Calculated properties

| Formula | Space group | expt. | Method | Calculated band gap Eg [eV] |
|---|---|---|---|---|
| ZnF2 (zinc difluoride) | Fm-3m | ZnF2 (P42/mnm): band gap = 7.0 eV | LDA+U | 4.18 |